Calculations on the oxidative addition (OA) saddle point of the gas-phase reaction Co(CO)$_3$ + CH$_3$OH → CoH(CH$_3$O)(CO)$_3$ (doublet reaction channel) with ωB97X-D3(BJ) yield a O-H distance (breaking bond) of 1.52 Å, a O-H Mayer bond order (breaking bond) of 0.22, a Co-O distance (forming bond) of 1.92 Å, a Co-O Mayer bond order (forming bond) of 0.63, a Co-H distance (forming bond) of 1.47 Å and a Co-H Mayer bond order (forming bond) of 0.62.